First-principles data

clean (100)-oriented TiN surface, reaction 2 PC6H6O3* → PC6H6O2* + PC6H5O3* + HO* at a full inhibitor layer of phenylphosphonic acid (bound by PhPO3H2 → PC6H6O3* + ½ H2; 4.5 per nm²), 1.78 nm² cell
functional: transition-state theory on r²SCAN+rVV10
remark: this method missed its lab check on layers' densities and losses; a higher saddle may lie on the way; other bonds change too; the products may lie far above their lowest places; with estimated vibrations
lg(k_rev/s⁻¹), T = 250 °C: 8.0